Calculated properties

C dangling bond (backed by three C, a C on a Si site of the top layer) with added CH3 near the interface of SiO2 on the polar faces of 4H-SiC (model 4), 1.1 Å into the 4H-SiC from interface 1, the Si face, (0001), of 4H-SiC against SiO2
functional: DFT (r2SCAN)
remark: one site in one model; its depth differs with its charge; this method missed its lab check
C–H bond length in charge state 0: 1.078 angstrom
harmonic C–H stretching wavenumber in charge state 0: 3228 cm-1
anharmonic ν(C-H), q = 0: 3122 cm-1
harmonic ν̃(C–D) for defect charge 0: 2370 cm-1
anharmonic C–D stretching-mode wavenumber (q = 0): 2312 cm-1